Computed values

formula & symmetry & theory & result \\
\hline
Ca2Pd2In3 & C2/m, monoclinic & r2SCAN meta-GGA & width of hyperbolic range 0.00 eV; mean interband ε2 from 800 to 2500 nm 38 \\
Y2Ag2Au & I4/mmm & r2SCAN meta-GGA & colour CIELAB (L*) 74; colour CIELAB (a*) 4; colour CIELAB (b*) 7; colour CIELAB (C*) 8 \\
FeNi9In2 & P4/mmm, tetragonal & r2SCAN meta-GGA & field gradient Vzz (Fe) 0.03 ×10²¹ V/m²; field gradient Vzz (In) 0.39 ×10²¹ V/m²; field gradient's asymmetry (In) 0.00; quadrupole coupling size (In) 7.25 MHz; highest NQR line (In) 1.21 MHz \\
Pd2AgS & P21/c, monoclinic & r2SCAN meta-GGA & plasma frequency 3.11 eV; rms Fermi velocity 3.46 ×10⁵ m/s; resistivity times mean free path 19.1 ×10⁻¹⁶ Ω m²; lowest plasma frequency 2.79 eV; highest plasma frequency 3.40 eV; resistivity times mean free path along best axis 17.0 ×10⁻¹⁶ Ω m² \\